Q: What does B2GP-PLYP-D3(BJ)//ωB97X-D3(BJ) give for the reaction AlH2Cl(g) + e⁻ → AlHCl⁻(g) + H(g) (remark: not checked against measurements)?
A: The thermochemical threshold Eth(0 K) is 2.00 eV.